DFT results

MgF2(110), ligand transfer F* + SOCl2 → Cl* + SOFCl, which hands Cl to a top Mg atom (originally bonded to 5 F), 1.58 nm² cell / transition-state theory on RPBE//r2SCAN+rVV10 (remark: r2SCAN+rVV10 missed its lab check on barriers; a lower path may exist; the products lie above the transition state) / log10 of the reaction rate per free site (s⁻¹) from the gas at 1 Torr and 150 °C -12.1 / log10 of the reaction rate per free site (s⁻¹) from the gas at 1 Torr and 250 °C -9.7 / log10 of the reaction rate per free site (s⁻¹) from the gas at 1 Torr and 350 °C -8.0
(111)-oriented ZrN surface (Fm-3m), 15.9 Å slab, relaxed in the 1×1 cell, cut between atomic planes 1.32 Å apart, with N outermost on one side and Zr on the other / r²SCAN (remark: r2SCAN probably overstates the clean faces' magnetism) / vacuum work function (on the side cut with N outermost) 6.10 eV / vacuum work function (on the side cut with Zr outermost) 4.26 eV
α-cristobalite SiO2(101) with 4.9 single silanols per nm², reaction La-O-H* + ZnEt2 → La-O-ZnEt* + C2H6 (next cycle's ligand exchange; following O-H* + LaCp3 → O-La(C5H5)2* + CpH and then O-La(C5H5)2* + H2O → O-La(C5H5)(OH)* + CpH and then O-La(C5H5)(OH)* + H2O → O-La(OH)2* + CpH; the grafted La is bonded to two O and two OH of the surface), 1.63 nm² cell / rev-vdW-DF2//r2SCAN+rVV10 (remark: r2SCAN+rVV10 missed its lab check on barriers; a higher saddle may lie on the way; other bonds change too; the starting surface has a lower form) / barrier height ΔE‡ referenced to the adsorbed reactant state 0.59 eV
acidic Ti–N hydrolysis of TiF3-NHTi(OH)3 (oxidized Ti nitride surface cluster) with H3O⁺(aq), 3 further explicit waters, etchant at 1 mol/L, hydrolysis / LC-ωPBE-D3(BJ)/SMD//B3LYP-D4 (remark: this method missed its lab check; the metal has fewer neighbors than in many solids, so may react far more easily than its film; the metal may hold too few waters; ωB97M-V's barriers on metals are below measured ones; forms with a further bridge, which can be much lower, were left out) / Gibbs energy of activation at 25 °C taken as the largest increase from the reactants or any preceding minimum 46.6 kJ/mol / log10 of the per-bond transition state theory rate in s⁻¹ at 25 °C in 1 M etchant 4.6
bond scission in MoCl4* giving MoCl3* + Cl* on Si-terminated tetragonal MoSi2(112) after adsorption of an additional 16.9 Si atoms nm⁻², 1.24 nm² cell / harmonic transition-state theory on r2SCAN+rVV10//rev-vdW-DF2 (remark: the same calculation in rev-vdW-DF2 missed its lab check on clean surfaces' barriers; the surface itself rearranges; the layer rearranges into a lower form than its reference; the layer has a lower arrangement that the search missed; counts from the reactant's rearranged layer; the barrier may be too low, as DFT didn't follow the whole path; may be too fast, as any rise to the separated fragments isn't counted) / log₁₀ of the forward rate constant k_f (s⁻¹) at 200 °C 12.6 / log₁₀ of the forward rate constant k_f (s⁻¹) at 300 °C 12.7 / log₁₀ of the forward rate constant k_f (s⁻¹) at 400 °C 12.8
reaction Ni(EtCp)2* → Ni(EtCp)* + (EtCp)* on Al/Ni-terminated NiAl(110) precovered with 12.2 Al per nm², 1.64 nm² cell / RPBE//rev-vdW-DF2 (remark: DFT didn't follow the whole path; it binds differently on the clean surface; the clean surface's value is doubtful) / ΔE_a,app (covered − clean), with gas-phase reference states -0.45 eV
ligand redistribution NbBr5(g) + BCl3(g) → NbBr4Cl(g) + BBrCl2(g) / transition-state theory with Eckart tunneling on PW6B95-D3(BJ)//ωB97X-D3(BJ) (remark: not checked against measurements) / log10 k_HPL at 100 °C (k in cm³/molecule/s) -16.9 / log10 k_HPL at 200 °C (k in cm³/molecule/s) -16.5 / log10 k_HPL at 300 °C (k in cm³/molecule/s) -16.2 / log10 k_HPL at 400 °C (k in cm³/molecule/s) -16.0
ScAl (Pm-3m), freestanding 4.06 nm thick membrane with (110) surface orientation, made, 17 atomic layers, 300 K, current along [1-10] / RPBE on rescaled r2SCAN geometries (remark: not checked against measurements) / conductance per unit width in the ballistic limit 19.0 G₀/nm / conductance per unit cross-section in the ballistic limit 0.358 ×10¹⁵ S/m² / (G_bal/A)/(G_bal/A)_bulk 0.924 / conductivity relative to bulk at the same constant relaxation time 0.772
Si(100)-(2×1), with one H on each dimer atom, reaction Si-H* + VCl4 → Si-VCl3* + HCl (ligand exchange on a hydrogen-ended surface), 1.18 nm² cell / transition-state theory on rev-vdW-DF2//r2SCAN+rVV10 (remark: not checked against measurements) / base-10 logarithm of the rate constant (s⁻¹) at 300 °C, with the adsorbed state as the initial state 2.6 / base-10 logarithm of the rate constant (s⁻¹) at 400 °C, with the adsorbed state as the initial state 4.0
amorphous In-Ga-Zn oxide (In:Ga:Zn = 5:1:3), Zn atom (bonded to 4 O; 3.31 Å from the defect) at an O vacancy holding one H (charge -1; as H on metal; the missing O was bonded to 4 In; nearest metals In at 1.7 Å, In at 1.8 Å, In at 2.2 Å, In at 2.4 Å and Zn at 3.2 Å) / LAK on r2SCAN geometries (remark: such values missed their lab check; a learned potential made the glass; it may ionize in a larger cell; metals trap two of the electrons, and in HSE06 such forms are almost never as stable as charge +1) / nuclear quadrupole coupling constant C_Q of ⁶⁷Zn 14.7 MHz
alpha-quartz GeO2 (P3_121), interstitial H atom neighboring Y at the Ge position (H_i–Y_Ge), charge +1, spin 1/2, about C1 symmetry, nucleus: H with 1 O at 0.99 Å, part of the defect, 2.55 Å from the atom with the most spin / PBEsol on HSE06 geometries (remark: a lower, rearranged state exists) / isotropic ¹H HFCC a_iso 0.11 MHz / ¹H anisotropic hyperfine constant b (A∥ = a + 2b) 3.50 MHz / spin density integrated over the atom's Voronoi cell -0.001 electrons
4H-SiC(0001):OH (one OH per top Si), reaction O-H* + Ti(NMe2)4 → O-Ti(NMe2)3* + HNMe2 (first ligand exchange), 0.98 nm² cell / RPBE//r2SCAN+rVV10 (remark: r2SCAN+rVV10 missed its lab check on barriers; includes a rearrangement after desorption; on the hexagonally stacked one of this polytype's two terraces) / overall energy barrier including desorption (largest rise from any state to a later one) 1.83 eV
a shorted capacitor of tetragonal (P4mm) PbZr0.5Ti0.5O3 (001) between TiN(001) electrodes, 16 cation planes thick, ending in (Zr,Ti)O2 below and PbO above, ordered alloy, rock-salt TiN strained to fit the film, abrupt single-domain model, polarized away from the top interface, at the interface that the polarization points toward / r2SCAN+rVV10 (remark: not checked against measurements; the electrode is strained by up to 5.5%) / number of contacts per unit area between film Zr and electrode N atoms 3.1 per nm² / d_min(Zr_film–N_electrode) 2.19 Å / average Zr(film)–N(electrode) bond length 2.19 Å / number of film–electrode Ti–Ti contacts per unit area 12.6 per nm² / closest-contact distance d_min from film-side Ti to electrode-side Ti 2.85 Å / mean separation of contacting Ti atoms, one in the film and one in the electrode 2.85 Å
near-interface Al-O bond in amorphous Al2O3 on 1L MoS2, 2.1 Å into the amorphous Al2O3 from interface 1, total charge 0, reaction: Al-O + H2 → Al-H + H-O / HISS + transition-state theory with a kT/h prefactor (remark: one path at one site in one model; may include a change elsewhere in the stack; not checked against measurements) / log10 of the ZPE-corrected forward rate constant in s⁻¹ at 125 °C -9.3 / log10 of the ZPE-corrected forward rate constant in s⁻¹ at 400 °C 0.0
solid Cr(C12H18)(CO)3 (C12H18 has SMILES Cc1c(C)c(C)c(C)c(C)c1C), molecular crystal, space group Pbca, 8 formula units per primitive cell / r2SCAN-D4//rev-vdW-DF2 (remark: the same calculation in rev-vdW-DF2 missed its lab check on differences between like compounds; melting and decomposition are ignored; this method overstates metal-organics' vapor pressures, on average over tenfold) / log10 of the vapor pressure in Pa at 25 °C -3.2 / log10 of the vapor pressure in Pa at 125 °C 1.7 / log10 of the vapor pressure in Pa at 175 °C 3.3 / log10 of the vapor pressure in Pa at 225 °C 4.5 / equilibrium sublimation temperature at p = 1 Torr 411 K
(NH2 + H)/GaN(10-10) (one Ga-NH2 bond per top Ga, one N-H bond per top N), C atom (in C5H7O2, which has no bond to the surface; bonded to 3 H and C; one of 2 alike) of reacted acetylacetone (enol) (split into C5H7O2 (with no bond to the surface) and H (on N)), coverage 1.01 per nm² / PBEsol ΔSCF on r2SCAN+rVV10 geometries (remark: not checked against measurements; other products may be lower) / ΔBE(C 1s) relative to the C bonded to 3 H and C in gaseous acacH, average of 2 such atoms -1.76 eV